Calculated properties

clean NiSi(010) surface (indexed in Pnma with b as the shortest axis), surface Ni atom (bonded to 5 Si, and to Cl of the adsorbate; level with the adsorbate-free surface's top heavy atom) beside reacted SnCl4 (split into Cl2Sn (on Ni and Si) and 2 × Cl (on Si)), surface coverage 0.89 nm⁻²
functional: PBEsol ΔSCF on r2SCAN+rVV10 geometries
remark: its lab check passed, but had no case like this; the thin slab distorts; the surface is metastable, as it has a lower form; its calibration, in a metal, may not carry over; other products may be lower
Ni 2p3/2 core-level binding energy relative to E$_{F}$ (calibrated against one experimental peak): 852.53 eV

clean (110) surface of NiAl, surface Ni atom (bonded to 6 Al and 4 Ni, and to Cl of the adsorbate; 0.2 Å below the adsorbate-free surface's top heavy atom; one of 2 alike) beside reacted SnCl4 (split into Cl3Sn (on Al and Ni) and Cl (on Al and Ni)), surface coverage 1.08 nm⁻²
functional: r2SCAN ΔSCF on r2SCAN+rVV10 geometries
remark: its lab check passed, but had no case like this; other products may be lower
Ni 2p3/2 core-level binding energy relative to E$_{F}$ (calibrated against one experimental peak): 852.45 eV
binding energy offset of the nickel 2p3/2 photoemission peak from the substrate's own peak: -0.42 eV
Ni 2p3/2 initial-state shift vs. the substrate line: -0.41 eV
final-state (screening) contribution to the Ni 2p3/2 binding energy shift from the substrate line: -0.01 eV